Simulation summary

formula, space group, case, theory, work function φ [eV]
Ta2W2Mo, R-3m, "(10-11) surface, 11.3 Å film", r2SCAN+SOC, 3.87
V5Ru2Fe(100) slab, #139, slab thickness = 6.2 Å, DFT (PBEsol), 4.81
NiSi2, -, "(311) film, about 15 Å thick, with tin in place of the outermost silicon", r2SCAN meta-GGA, 4.40
Ag2PO4(001) slab, #70, slab thickness = 5.9 Å, HSEsol, 8.32